{"formula": "ordered Mn3Al0.5Ga0.5", "sg": "P-4m2, no. 115", "case": "on the lattice of V6AlGa", "xc": "r²SCAN", "density of states N(E) averaged over approximately E_F ± 0.4 eV [states/eV per atom]": 0.718, "spin polarization around the Fermi energy [%]": -37.04, "maximum local spin moment [μ_B]": 3.450}
{"formula": "Cd2LuO6Sb", "sg": "C2/m, no. 12", "case": "on the lattice of Ca2LuSbO6", "xc": "AM05", "average electron effective mass [m_0]": 0.22}
{"formula": "Co2GeRuSi2", "sg": "Amm2, no. 38", "case": "+2% uniaxial strain along [001]", "xc": "SevenNet-0 (machine-learned potential)", "atomic volume [Å³ per atom]": 12.0}
{"formula": "SrTi3O7", "sg": "P21/m", "case": "-1% uniaxial strain along [100]", "xc": "r2SCANh", "calculated band gap [eV]": 3.70}